Calculated properties

compound  symmetry  functional  result
Rb3NaTe2  No. 72  G0W0@r²SCAN  Nv*K* (holes, G_0W_0) 1.2; G0W0 hole effective mass along the lightest direction 4.26 m_e; maximum directional hole effective mass (G₀W₀) 34.8 m_e; assured hole complexity factor (G0W0) 1.2; assured G0W0 hole DOS effective mass 7.86 m_e
Zn3SeS2  No. 9  G0W0@r²SCAN  Nv*K* (holes, G_0W_0) 1.4; G0W0 hole effective mass along the lightest direction 0.51 m_e; maximum directional hole effective mass (G₀W₀) 0.96 m_e; assured hole complexity factor (G0W0) 1.4; assured G0W0 hole DOS effective mass 0.91 m_e
Sr4Zr3TiO12  No. 123  G0W0@r²SCAN  Nv*K* (holes, G_0W_0) 4.7; assured hole complexity factor (G0W0) 2.6; assured G0W0 hole DOS effective mass 5.07 m_e